Calculations on the (0 0 1) surface of Ca2BiF [P21/c, No. 14] (3.4 Å slab) with r²SCAN yield a surface energy of 0.48 J/m2.